| Formula | Space group | Functional | Volume [Å³ per atom] |
|---|---|---|---|
| Ge2BiIn3Te8 | Pm | DFT (r2SCAN) | 31.0 |